Calculated properties

r²SCAN+rVV10 with HSE06 band edges run on CdCl2(0001)/CaTe(100) heterointerface finished: valence offset (film less substrate) = -4.42 eV, conduction offset (film less substrate) = -1.58 eV
r²SCAN+rVV10 with HSE06 band edges run on hexagonal BN(0001)/PbS(100) heterointerface finished: valence offset (film less substrate) = -2.28 eV, conduction offset (film less substrate) = 2.80 eV
r²SCAN+rVV10 with HSE06 band edges run on BiOCl(001)/NaCl(100) heterointerface finished: valence offset (film less substrate) = -0.166 eV, conduction offset (film less substrate) = -3.49 eV
r²SCAN+rVV10 with HSE06 band edges run on LaCrO3(100)/orthorhombic CaSnO3(100) heterointerface finished: valence offset (film less substrate) = 1.42 eV, conduction offset (film less substrate) = 1.62 eV
r²SCAN+rVV10 with HSE06 band edges run on KCl(100)/Cu2CdSnTe4(001) heterointerface finished: valence offset (film less substrate) = -3.25 eV, conduction offset (film less substrate) = 2.83 eV
r²SCAN+rVV10 with HSE06 band edges run on Fm-3m SrF2(110) on I-42d CuGaSe2(101), fit 2 finished: valence offset (film less substrate) = -4.50 eV, conduction offset (film less substrate) = 3.20 eV
r²SCAN+rVV10 with HSE06 band edges run on P21/m HfSe3(001) on Pmc21 AlGaN2(100) [wurtzite (11-20)] finished: valence offset (film less substrate) = 0.274 eV, conduction offset (film less substrate) = -3.29 eV
r²SCAN+rVV10 with HSE06 band edges run on KF(100)/GdTaO4(001) heterointerface (remark: 4f levels left out) finished: valence offset (film less substrate) = -1.68 eV, conduction offset (film less substrate) = 1.11 eV
r²SCAN+rVV10 with HSE06 band edges run on YTaO4(010)/LuNbO4(010) heterointerface finished: valence offset (film less substrate) = -0.0875 eV, conduction offset (film less substrate) = 0.342 eV
r²SCAN+rVV10 with HSE06 band edges run on F-43m GaSb(110) on Ia-3 Dy2O3(110) (remark: 4f levels left out) finished: valence offset (film less substrate) = 2.64 eV, conduction offset (film less substrate) = -2.23 eV
r²SCAN+rVV10 with HSE06 band edges run on MgF2(101)/ZnV2O6(001) heterointerface finished: valence offset (film less substrate) = -2.51 eV, conduction offset (film less substrate) = 3.54 eV
r²SCAN+rVV10 with HSE06 band edges run on cubic CdS(110)/cubic SrZrO3(110) heterointerface finished: valence offset (film less substrate) = 1.53 eV, conduction offset (film less substrate) = -1.21 eV
r²SCAN+rVV10 with HSE06 band edges run on NaF(100)/PtS(001) heterointerface, coincidence cell 2 finished: valence offset (film less substrate) = -1.99 eV, conduction offset (film less substrate) = 5.28 eV
r²SCAN+rVV10 with HSE06 band edges run on R-3m LiRhO2(0001) on P-3c1 Mg4Nb2O9(0001) finished: valence offset (film less substrate) = 1.71 eV, conduction offset (film less substrate) = -0.153 eV
r²SCAN+rVV10 with HSE06 band edges run on Li2S(110)/InP(110) heterointerface finished: valence offset (film less substrate) = -1.70 eV, conduction offset (film less substrate) = 1.24 eV
r²SCAN+rVV10 with HSE06 band edges run on ZnGeP2(110)/InTaO4(110) heterointerface finished: valence offset (film less substrate) = 2.75 eV, conduction offset (film less substrate) = -0.738 eV